Computed values

formula  space group  system  theory  result
LiMnVF6  P42nm  -  DFT (r2SCAN)  enthalpy of formation -3.14 eV/atom
KZn13  Fm-3c  -  DFT (PBEsol)  N(E) within ~0.4 eV of EF 0.174 states/eV per atom
wurtzite SiGe  -  -  PBE+SOC  computed minimum direct band gap 0.303 eV
CuZnS2  P4/nmm  at 2 GPa  DFT (LDA)  N(E) within ~0.2 eV of EF 0.388 states/eV per atom